Computed values

crystal	space group	method	result
Y3Pt4Si4	Immm	DFT (r2SCAN)	mass per unit volume 9.91 g/cc; decomposition energy ΔEd (compound minus competing phases) 66 meV/atom; cohesive energy of the solid 6.06 eV/atom; total density of states (TDOS) at EF 0.31 per eV per atom
orthorhombic AsLaS	Pnma	DFT (r2SCAN)	average volume per atom 24.3 Å³/atom